Calculated properties

With r²SCAN+rVV10, we obtain for a surface Cu atom (bonded to 9 Cu, and to O of the adsorbate; 0.1 Å above the adsorbate-free surface's top heavy atom; one of 2 alike) beside intact adsorbed MoO2Cl2 on Cu(111) (clean surface) (at a coverage of 1.14/nm²) (remark: partly dissociated, with a bond stretched by over 18%; at best metastable, as a reacted form is lower) a lower end of the Cu–Cu bond-length range of 2.50 Å, a largest bond length d(Cu–Cu) of 2.60 Å and a surface–adsorbate Cu–O bond length of 2.23 Å.